First-principles data

At the rev-vdW-DF2 level, Al substituting for Sc at the coincidence interface of Al3Sc(111) with two sheets of graphene (antisite coverage 1 atom per 0.87 nm², 3 surface cells matched to 16, twisted by 30°, graphene lattice strained 1.8% and 1.8%) (remark: the same calculation in r2SCAN missed its lab check; an idealized interface, with no sites tried inside the graphene) shows a Rice–Wang ΔW_sep per antisite atom, antisite on the Al₃Sc fracture surface (negative = embrittling) of 0.04 eV.
At the DFT-r2SCAN level, Si occupying Mo sites at the coincidence-lattice interface of tetragonal MoSi₂(110) against N-terminated TiN(111) (antisite coverage of 1 per 0.71 nm², lattice matching 4:9 (surface cells), θ = 0.1°, ε(TiN) = 0.9%, 0.6%) (remark: this method missed its lab check; an idealized interface, with no sites tried inside the TiN; the fracture surfaces are metastable) shows a Rice–Wang ΔW_sep per antisite atom, antisite on the TiN fracture surface (negative = embrittling) of -1.96 eV and an areal change in work of separation, antisite atom on the TiN fracture surface of -0.44 J/m2.
At the DFT-r2SCAN level, Al replacing Ru at the coincidence heterointerface of RuAl(110) and the N-terminated (111) face of TiN (antisite coverage of 1 per 1.64 nm², lattice matching 13:21 (surface cells), θ = 11.3°, ε(TiN) = 1.7%, -1.2%) (remark: this method missed its lab check; an idealized interface, with no sites tried inside the TiN; the host has moments that may be an artifact) shows a Rice–Wang ΔW_sep per antisite atom, antisite on the TiN fracture surface (negative = embrittling) of -0.04 eV and an areal change in work of separation, antisite atom on the TiN fracture surface of 0.00 J/m2.
At the RPBE level, Ni substituting for Si at the coincidence interface of Si-terminated NiSi2(111) with Si-terminated 3C-SiC(111) (one antisite atom per 1.13 nm², matched at 9:13 surface cells, rotated by 13.9°, SiC strained by 2.9% and 2.9%) (remark: the same calculation in r2SCAN missed its lab check; an idealized interface, with no sites tried inside the SiC; the conductor would break within itself first) shows a Rice–Wang ΔW_sep per antisite atom, antisite on the NiSi₂ fracture surface (negative = embrittling) of -0.18 eV.
According to DFT-r2SCAN, Al substituting for Cu at the metastable form of the coincidence interface of Al-terminated θ-CuAl2(001) with N-terminated WC-type TaN(0001) (antisite coverage of 1 per 1.08 nm², lattice matching 3:15 (surface cells), θ = 15°, ε(TaN) = 0.1%, -3.7%) (remark: this method missed its lab check; an idealized interface, with no sites tried inside the TaN; the clean interface may be only metastable; a lower structure may exist; the fracture surfaces are metastable; the conductor would break within itself first) has a Rice–Wang ΔW_sep per antisite atom, antisite on the CuAl₂ fracture surface (negative = embrittling) of 0.02 eV and an areal change in work of separation, antisite atom on the CuAl₂ fracture surface of 0.00 J/m2.
According to DFT-PBEsol, Ni-for-Si substitution at the (101) twin interface in MnP-type NiSi (antisite coverage of 1 atom per 1.01 nm²) (remark: not checked against measurements; the fracture surfaces are metastable) has a segregation energy at the free surface minus that at the interface per antisite atom (both negative if bound), for the most stable site on either fracture surface of -0.72 eV.
At the DFT-PBEsol level, Ru substituting for Al at the coincidence interface of RuAl(110) with Ta-terminated WC-type TaN(0001) (antisite coverage of 1 per 1.51 nm², lattice matching 6:10 (surface cells), θ = 24.7°, ε(TaN) = 1.6%, -0.5%) (remark: the same calculation in r2SCAN missed its lab check; an idealized interface, with no sites tried inside the TaN; the conductor would break within itself first) shows a Rice–Wang ΔW_sep per antisite atom, antisite on the RuAl fracture surface (negative = embrittling) of 0.91 eV.
At the DFT-PBEsol level, Rh-for-Al substitution at the Σ5 (310)[001] symmetric tilt grain boundary in RhAl of CsCl type (antisite coverage of 1 atom per 0.84 nm²) (remark: not checked against measurements) shows a segregation energy at the free surface minus that at the interface per antisite atom (both negative if bound), for the most stable site on either fracture surface of 0.27 eV.